NiPdTe2 (Immm) | r²SCAN+rVV10 | atomic volume: 22.7 Å3/atom